Computed values

* Ge₃Si₅ in R3m, no. 160, Al-for-Ge substitution (AlGe) (site 2 of 3), 1 in 12: PBEsol lattice constant a 3.896 Å, lattice constant c 38.42 Å, mean distance from the doped site to its 4 nearest neighbours 2.428 Å, change in volume per atom 0.444 %